Formula & System & Method & Remark & Arithmetic mean of the Br-Al ICOHP over added Br atoms bonded to 1 Al [eV] & Average Br–Al ICOBI of added Br atoms coordinated to 1 Al \\
\hline
initially clean (1$\bar{1}$02) facet of α-phase Al$_{2}$O$_{3}$ with HBr adsorbed to a surface density of 4.1 × 10¹⁴ molecules/cm² & simulation cell with a 1.22 nm² cross-section parallel to the surface & r2SCAN+rVV10 & from a provisional projection & -5.80 & 0.71 \\